DFT results

Calculations on a surface Hf atom (bonded to 6 O, and to O of the adsorbate; 1.6 Å below the adsorbate-free surface's top heavy atom) beside the adsorbed product of the step O-H* + O-Hf(OH)3* → (O)2Hf(OH)2* + H2O (earlier: HfCl4 binds at O-H and loses Cl as HCl, then H2O replaces the grafted group's Cl with OH, releasing HCl (three times)) on hydroxylated monoclinic HfO2(-111), with 2.3 terminal OH and 2.3 bridging OH per nm² (coverage 0.76 per nm²) with PBEsol ΔSCF on r2SCAN+rVV10 geometries (remark: its lab check passed, but had no case like this; its calibration, in a metal, may not carry over; the product may have lower forms; less sure for a transition metal in a compound) yield a Hf 4f7/2 binding energy (referenced to the vacuum level of the adsorbate-free surface, calibrated to one measured line) of 21.25 eV.